Computed values

interstitial Na at the SiO2/Si(001) interface, abrupt model (sheet concentration of 0.42×10¹⁴ atoms/cm²) was studied in DFT-r2SCAN (remark: an idealized interface; this method failed its lab check), where its segregation energy from bulk Si equals -2.52 eV.
Al-doped NiSi(010)/Si(001) interface (Al on Si site) (sheet concentration of 1.69×10¹⁴ atoms/cm²) was studied in DFT-r2SCAN (remark: an idealized interface; this method failed its lab check), where its segregation energy from bulk Si equals -1.54 eV, its impurity segregation energy (interface minus bulk NiSi) equals -0.17 eV, its partition energy ΔE_part (NiSi − Si) equals -1.37 eV and its ΔSBH for electrons (doped − undoped) equals 0.01 eV.
Within DFT-r2SCAN, sulfur replacing germanium or silicon at the interface of NiSi0.5Ge0.5(10-1) on Si0.5Ge0.5(111) (sheet concentration of 0.94×10¹⁴ atoms/cm²) (remark: another sort of site lies lower; an idealized interface; this method failed its lab check) is found to have an impurity segregation energy (interface minus bulk Si0.5Ge0.5) of -2.97 eV, an impurity segregation energy (interface minus bulk NiSi0.5Ge0.5) of -1.81 eV and a ΔSBH for electrons (doped − undoped) of -0.06 eV.
P-doped NiSi(010)/Si(001) interface (P on Si site) (sheet concentration of 1.69×10¹⁴ atoms/cm²) was studied in DFT-r2SCAN (remark: an idealized interface; this method failed its lab check), where its segregation energy from bulk Si equals -0.74 eV, its impurity segregation energy (interface minus bulk NiSi) equals -0.60 eV, its partition energy ΔE_part (NiSi − Si) equals -0.14 eV and its ΔSBH for electrons (doped − undoped) equals -0.07 eV.
Within DFT-HSE06, interfacial As_Si in the rough model of SiO2 on Si(001) (sheet concentration of 1.69×10¹⁴ atoms/cm²) (remark: another sort of site lies lower; a nearly equal site gives another shift; an idealized interface; this method failed its lab check) is found to have a segregation energy from bulk Si of 0.00 eV.
Within DFT-r2SCAN, H_i at the Al0.25Ga0.75N/GaN(0001) heterointerface (sheet concentration of 2.85×10¹⁴ atoms/cm²) is found to have an impurity segregation energy (interface minus bulk GaN) of 0.00 eV, an impurity segregation energy (interface minus bulk Al0.25Ga0.75N) of 0.02 eV, a partition energy in Al0.25Ga0.75N relative to GaN of -0.02 eV and a change in the band offsets of Al0.25Ga0.75N relative to GaN of -0.08 eV.
Al in place of Si at the interface of PdSi(001) on Si(111) (1.3×10¹⁴ per cm²) was studied in DFT-r2SCAN (remark: an idealized interface; this method failed its lab check), where its segregation energy from bulk Si equals -2.00 eV, its impurity segregation energy (interface minus bulk PdSi) equals -0.14 eV, its partition energy ΔE_part (PdSi − Si) equals -1.86 eV and its ΔSBH for electrons (doped − undoped) equals 0.03 eV.
Within DFT-HSE06, C-doped WSi2(110)/Si(001) interface (C on Si site) (sheet concentration of 1.12×10¹⁴ atoms/cm²) (remark: another sort of site lies lower; an idealized interface; the same calculation in r2SCAN failed its lab check) is found to have a segregation energy from bulk Si of -0.75 eV, an impurity segregation energy (interface minus bulk WSi2) of -3.12 eV, a partition energy ΔE_part (WSi2 − Si) of 2.36 eV and a ΔSBH for electrons (doped − undoped) of -0.06 eV.
F_i at the In0.5Al0.5As/In0.5Ga0.5As(001) heterointerface (sheet concentration of 0.72×10¹⁴ atoms/cm²) was studied in DFT-r2SCAN, where its impurity segregation energy (interface minus bulk In0.5Ga0.5As) equals -0.61 eV and its impurity segregation energy (interface minus bulk In0.5Al0.5As) equals -0.06 eV.
Within DFT-r2SCAN, zinc incorporated on aluminum, gallium or indium sites at the interface between In0.5Al0.5As and the In0.5Ga0.5As(001) substrate (sheet concentration of 0.72×10¹⁴ atoms/cm²) is found to have an impurity segregation energy (interface minus bulk In0.5Ga0.5As) of 0.03 eV and an impurity segregation energy (interface minus bulk In0.5Al0.5As) of -0.16 eV.
C49-TiSi2(131)/Si(111):W_Ti, interface site (sheet concentration of 1.3×10¹⁴ atoms/cm²) was studied in DFT-HSE06 (remark: an idealized interface; the same calculation in r2SCAN failed its lab check), where its segregation energy from bulk C49-TiSi2 equals -1.26 eV and its ΔSBH for electrons (doped − undoped) equals -0.03 eV.
interstitial H at the TiN(111)/4H-SiC(0001) interface (sheet concentration of 3.05×10¹⁴ atoms/cm²) was studied in DFT-r2SCAN (remark: the contact is strongly strained; an idealized interface; this method failed its lab check on Si and Ge), where its segregation energy referenced to the 4H-SiC interior (negative favours the interface) equals -1.99 eV, its impurity segregation energy (interface minus bulk TiN) equals -1.12 eV and its partition energy, bulk TiN minus bulk 4H-SiC equals -0.87 eV.
Within DFT-HSE06, N-doped MoSi2(110)/Si(001) interface (N on Si site) (sheet concentration of 1.12×10¹⁴ atoms/cm²) (remark: another sort of site lies lower; an idealized interface; the same calculation in r2SCAN failed its lab check) is found to have an impurity segregation energy (interface minus bulk MoSi2) of -3.85 eV.
Ge→Bi substitution at the NiGe(001)/Ge(001) junction interface (sheet concentration of 1.03×10¹⁴ atoms/cm²) was studied in DFT-HSE06 (remark: the contact is strongly strained; the reference site may not be converged; an idealized interface; the same calculation in r2SCAN failed its lab check), where its segregation energy from bulk Ge equals -1.47 eV, its impurity segregation energy (interface minus bulk NiGe) equals -1.35 eV and its partition energy ΔE_part (NiGe − Ge) equals -0.12 eV.
Within DFT-HSE06, Tl in place of Ge or Si at the interface of Si0.75Ge0.25 on Si(110) (1.19×10¹⁴ per cm²) (remark: the alloy is an ordered stand-in) is found to have a segregation energy from bulk Si of -0.12 eV, an impurity segregation energy (interface minus bulk Si0.75Ge0.25) of 0.03 eV and a partition energy ΔE_part (Si0.75Ge0.25 − Si) of -0.15 eV.
Within DFT-r2SCAN, interfacial Ga_Si in the rough model of SiO2 on Si(001) (sheet concentration of 0.42×10¹⁴ atoms/cm²) (remark: an idealized interface; this method failed its lab check) is found to have a segregation energy from bulk Si of -0.12 eV.